1. Ca2Pt7GaSi3 (space group I-4m2), Bi substituting for Si (5-fold site), 1 in 6: DFT-PBEsol mean density of states in a window of roughly ±0.4 eV centred on EF 0.329 states/eV per atom
2. LaY3Au2 (space group P4/mmm): DFT (LDA) mean density of states in a window of roughly ±0.4 eV centred on EF 1.034 states/eV per atom
3. Mn₂TiCrTe₆ (space group R3), point defect Sn_Mn (next to 6 Te and 1 Ti), substitution level 1/8: DFT-PBEsol mean density of states in a window of roughly ±0.4 eV centred on EF 0.657 states/eV per atom, electron spin polarization in an energy window around EF 1.36 %, total spin magnetic moment of the cell 6.153 μB, largest on-site spin moment 3.481 μB
4. ScZrRuIr (space group F-43m), point defect W_Sc, substitution level 1/8: r2SCAN+SOC mean density of states in a window of roughly ±0.4 eV centred on EF 0.567 states/eV per atom
5. Pt₃SSe₃Te₂ (space group Cm): rVV10 mean density of states in a window of roughly ±0.4 eV centred on EF 0.302 states/eV per atom
6. Ni₂AgAl₃ (space group P3m1): DFT-r2SCAN mean density of states in a window of roughly ±0.4 eV centred on EF 0.464 states/eV per atom
7. FeNiZn₂ (space group P4mm), point defect Fe_Zn⁰ (next to 4 Ni and 8 Zn), 32-site supercell: DFT-r2SCAN mean density of states in a window of roughly ±0.4 eV centred on EF 0.476 states/eV per atom, electron spin polarization in an energy window around EF -39.37 %, largest on-site spin moment 2.977 μB
8. Y₂SiSe (space group P4/mmm): MN12-SX mean density of states in a window of roughly ±0.4 eV centred on EF 0.176 states/eV per atom